Simulation summary

Calculations on trichloro(cyclopentadienyl)hafnium adsorbed on SiOCH, modeled as methylated amorphous SiO2 with 2.8 Si-CH3 and 1.4 OH per nm² (A = 1.45 nm², P = 10 Pa) with transition-state theory on rev-vdW-DF2//r²SCAN+rVV10 (remark: not checked against measurements; one patch of a glass that a learned potential made; the slab may have a lower form) yield a log10 of the equilibrium site occupancy (fraction of sites) by the intact molecule at 250 °C, neglecting reactions of -9.7.
With r²SCAN+rVV10, we obtain for H/Si(100), coverage 5.1 H nm⁻², adsorbed on the clean p(2×2) buckled-dimer reconstruction (lateral cell area of 1.18 nm²) an average Bader charge on added H atoms coordinated to 1 Si of -0.67 e and an average H–Si distance for added H with 1 bonded Si neighbours of 1.493 Å.
With RPBE ΔSCF on r²SCAN+rVV10 geometries, we obtain for an S atom (in CH3OS; bonded to O and C, and to 2 Mo of the surface) of reacted MeSO3H (split into CH3OS (on Mo), O (on Mo) and OH (on Mo)) on clean Mo(110) surface (adsorbate coverage of 0.89 per nm²) (remark: its lab check passed, but had no case like this; other products may be lower) a S 2p3/2 core-level binding energy relative to E_F (calibrated against one experimental peak) of 164.35 eV.
With r²SCAN + T-matrix and Boltzmann transport, we obtain for Hf on Zn's site in ZnInGaO4 (R3m) (ordered model, charge +2, no free-carrier scattering, 1e20 defects/cm³) (remark: this method missed its lab check on dopants that give free carriers; the real, disordered material conducts heat much less well) a mean phonon-defect scattering rate at 0.5 THz (mass perturbation only) of 0.016 ns⁻¹, a mean phonon-defect scattering rate at 1 THz (mass perturbation only) of 0.34 ns⁻¹, a mean phonon-defect scattering rate at 1.5 THz (mass perturbation only) of 3.0 ns⁻¹, a mean phonon-defect scattering rate at 2 THz (mass perturbation only) of 34 ns⁻¹, a mean phonon-defect scattering rate at 3 THz (mass perturbation only) of 44 ns⁻¹ and a mean phonon-defect scattering rate at 4 THz (mass perturbation only) of 43 ns⁻¹.
With optB88-vdW//rev-vdW-DF2, we obtain for the elementary step *CH2CCHC(CH2)OH → *CH2CCHC(CH2)O + *H over Sc/Si-terminated ScSi(010) (lattice parameters ordered c < a < b) (remark: the same calculation in rev-vdW-DF2 missed its lab check) a forward barrier E_a,fwd, referenced to the adsorbed reactant of 0.44 eV and an E_TS relative to the gas-phase reactant of -2.66 eV.
Calculations on a free-standing (110) film of 8 cation layers cut from monoclinic (P21/c) ZrO2 (with 1 × (3 O replaced by 2 N) on each face per 39 Å² cell) with r²SCAN+rVV10 (remark: not checked against measurements) yield a mean bond length of N bound to 4 cations (inside the film) of 2.15 Å and a mean Bader charge of N bound to 4 cations (inside the film) of -1.68 e.
Calculations on F incorporated on the O sublattice complexed with H in an interstitial position (F_{O}–H_{i}) in β-Ga2O3 (C2/m) (charge 0, at a 3-fold site of O, C1 symmetry, local vibrational mode: the 2nd highest of 3, mainly a stretch of Ga-H) with PBEsol at r²SCAN's lattice yield an ω_harm of 1255 cm^-1.
With DFT-r2SCAN, we obtain for an In atom (bonded to 5 O; 3.21 Å from the defect) at an O vacancy (charge 0; the missing O was bonded to 1 In, 1 Ga and 1 Zn; nearest metals Ga at 1.5 Å, In at 1.7 Å, Zn at 2.3 Å, In at 3.2 Å and Zn at 3.4 Å) in amorphous indium gallium zinc oxide with an atomic ratio of In:Ga:Zn = 4:2:3 (remark: such values missed their lab check, which had only other elements; a learned potential made the glass; the sign means little, as η is near 1) a nuclear quadrupole interaction constant C_Q(¹¹⁵In) of 137 MHz and an electric-field-gradient (EFG) asymmetry η of 0.91.